DFT results

As1 Cu3 Se4 in P-43m
functional: PET-OMat-S (machine-learned potential)
lowest zone-centre optic mode frequency (negative when imaginary): 52.54 1/cm

Nd3GeN in Pm-3m
functional: GGA-PBEsol
crystal density: 7.929 g/cm3
average nearest-neighbor distance ⟨dNN⟩: 2.584 angstrom
unit-cell parameter a: 4.773 angstrom
⟨dNN⟩ (Nd site, 2-fold coordination): 2.387 angstrom